An O atom (bonded to 1 In and 2 Ga; 3.83 Å from the defect) at interstitial H (charge -1; as a hydroxyl; nearest metals Zn at 2.4 Å, In at 2.6 Å, In at 2.6 Å, Zn at 2.8 Å and In at 3.2 Å) in InGaZnO₄ in the amorphous state was studied in DFT-r2SCAN (remark: not checked against measurements; a learned potential made the glass; it may ionize in a larger cell; metals trap two of the electrons, and in HSE06 such forms are almost never as stable as charge +1; includes a lasting rearrangement of the glass; without the cell's charged background, about 0.2 eV higher per unit of positive charge; with the core hole its sign may differ), where its initial-state ΔBE(O 1s) vs. the O mean in the defect-free film equals 0.06 eV and its change in the atom's initial-state O 1s binding energy on introducing the defect equals 0.14 eV.